Simulation summary

Compound & Space group & System & experiment & Method & Remark & Result \\
\hline
double perovskite Ba$_{2}$CaReO$_{6}$ & Fm$\bar{3}$m & lanthanum incorporated on the barium sublattice, 1 of 8 replaced & - & DFT-r2SCAN & - & lattice constant a 8.341 Å; mean distance from the doped site to its 12 nearest neighbours 2.865 Å; change in volume per atom -0.947 % \\
Nb$_{8}$TaIr$_{23}$ & P4/mmm & - & - & DFT-r2SCAN & - & lattice constant a 7.839 Å; lattice constant c 7.788 Å \\
α-zinc orthovanadate & - & cadmium incorporated on the vanadium sublattice, 1 of 4 replaced & - & DFT-r2SCAN & - & lattice constant a 6.010 Å; lattice constant b 11.93 Å; lattice constant c 8.394 Å; mean distance from the doped site to its 4 nearest neighbours 2.165 Å; change in volume per atom 4.492 % \\
Sr$_{4}$In$_{2}$N & I4$_{1}$/amd & - & a = 5.24, c = 30.67 Å (tetragonal) & DFT-r2SCAN & - & lattice constant a 5.241 Å; lattice constant c 30.64 Å \\
ordered Mg$_{0.2}$Cd$_{0.8}$O & I$\bar{4}$ & - & - & DFT-r2SCAN & - & lattice constant a 7.853 Å; lattice constant c 4.999 Å \\
NpIrSn & P-62m & - & - & DFT-PBEsol & - & lattice constant a 7.293 Å; lattice constant c 3.982 Å \\
HfNb$_{4}$MoN$_{6}$ & R3 & oxygen incorporated on the nitrogen sublattice (site 1 of 2), 1 of 24 replaced & - & DFT-r2SCAN & - & lattice constant a 5.145 Å; lattice constant c 16.81 Å; mean distance from the doped site to its 6 nearest neighbours 2.249 Å; change in volume per atom 0.192 % \\
Ca$_{2}$Pt$_{4}$Al$_{3}$Si & P$\bar{4}$m2 & gallium incorporated on the aluminum sublattice (5-fold site), 1 of 12 replaced & - & DFT-r2SCAN & - & lattice constant a 4.165 Å; lattice constant c 10.48 Å; mean distance from the doped site to its 5 nearest neighbours 2.537 Å; change in volume per atom 0.008 % \\
ferroelectric LiTaO3 & R3c & Re substituting for Li, 1 in 8 & - & DFT-PBEsol & - & lattice constant a 5.071 Å; lattice constant c 14.07 Å; mean distance from the doped site to its 6 nearest neighbours 2.105 Å; change in volume per atom -0.502 % \\
Ta$_{2}$Nb$_{2}$CN$_{3}$ & P$\bar{3}$m1 & oxygen incorporated on the nitrogen sublattice (next to 6 Ta), 8.33% O-doped & - & DFT-r2SCAN & - & lattice constant a 3.079 Å; lattice constant c 10.84 Å; mean distance from the doped site to its 6 nearest neighbours 2.387 Å; change in volume per atom 0.721 % \\
Fe & Fm-3m & - & a = 3.591 Å (γ, fcc, 295 K) & DFT-PBEsol & doubtful & lattice constant a 3.405 Å \\
BaMg$_{2}$FeH$_{8}$ & P$\bar{3}$m1 & - & - & DFT-r2SCAN & - & lattice constant a 4.532 Å; lattice constant c 6.912 Å \\
Ta$_{3}$Nb$_{2}$V$_{2}$N$_{7}$ & P3m1 & - & - & DFT-r2SCAN & - & lattice constant a 2.897 Å; lattice constant c 19.67 Å \\
L12 TiPt$_{3}$ & Pm$\bar{3}$m & indium incorporated on the platinum sublattice, 8.33% In-doped & - & DFT-r2SCAN & - & lattice constant a 3.951 Å; mean distance from the doped site to its 12 nearest neighbours 2.844 Å; change in volume per atom 2.311 % \\
CaLa2Zn & P4mm & - & - & DFT-r2SCAN & - & lattice constant a 3.704 Å; lattice constant c 9.372 Å \\
HfNbN$_{2}$ & Pbcm & - & - & DFT-r2SCAN & - & lattice constant a 6.114 Å; lattice constant b 5.288 Å; lattice constant c 5.508 Å \\